First-principles data

Calculations on LiInMo2O8 (No. 15) with r2SCAN meta-GGA yield an average electron effective mass of 3.90 m_e.
Calculations on LaAuOSe (No. 100) with r2SCAN meta-GGA yield an average electron effective mass of 0.38 m_e.
Calculations on KCdGeP2 (No. 2) with r2SCAN+rVV10 yield an average electron effective mass of 0.67 m_e.
With r2SCAN+rVV10, we obtain for KCaPSe4 (P21/m) an average electron effective mass of 0.71 m_e.